Simulation summary

Formula; Space group; Functional; Remark; Energy of mixing from SrTaNO2 and CaTaNO2 in the Pmc21 structure [meV/atom]
SrCaTa2N2O4; Pm; r2SCAN; doubtful: the cell and its end members may not have kept one structure; 8.373